DFT results

- rhombohedral MoS2(0001) deposited on trigonal Si3N4(10-10): r²SCAN+rVV10 with HSE06 band edges valence offset (film less substrate) 0.02 eV, conduction offset (film less substrate) -4.72 eV